tetragonal In6KCs3 (I-4m2, no. 119)
functional: PET-OMat-S (machine-learned potential)
remark: doubtful: the cell and its end members may not have kept one structure
mixing energy relative to Cs2In3 and K2In3 in the I4/mmm structure: 1.538 meV atom⁻¹